hexagonal SrNiO3 (space group P63/mmc), +1.6% biaxial strain in the (11-20) plane | DD-RSH-CAM | calculated lowest direct bandgap: 4.260 eV